AuCuIn₂ in P3̄m1 / DFT-PBEsol / density of states within about 0.2 eV of the Fermi energy: 0.421 states/eV per atom / average Fermi velocity: 10.23 10⁵ m/s